We ran PBEsol on HSE06 geometries on a vanadium atom occupying a silicon lattice site next to a carbon self-interstitial in 4H-SiC (P6_3mc, no. 186) (4H polytype, charge +2, spin 1/2, on the quasi-cubic site of Si, about Cs symmetry, nucleus: V with 5 C at 1.78 to 2.13 Å and 3 Si at 2.47 to 2.56 Å, part of the defect and with the most spin) (remark: transition-metal guests' couplings missed their lab check; the orbital term is left out, and may be large) and found that its axial ⁵¹V hyperfine coupling b (A∥ = a + 2b) is -29.5 MHz.